First-principles data

- Pb7Sn2 intermetallic (space group P-31m): OFR2 theoretical VBM–CBM gap 0.00 eV
- barium scandium zirconium oxide (Ba3Sc2ZrO9) (space group P-3m1), Lu substitutional on Sc (LuSc), 1 of 4 replaced: GGA-PBEsol mean density of states in a window of roughly ±0.4 eV centred on E_F 0.831 states/eV per atom
- Y4Ir2Pd (space group R-3m), (0001) surface, 15.6 Å film: r2SCAN+SOC electron work function 2.53 eV
- Mg2CuAs2O8 (space group P-1): PBEsol+U+D3(BJ) largest local magnetic moment (spin contribution) 0.669 μ_B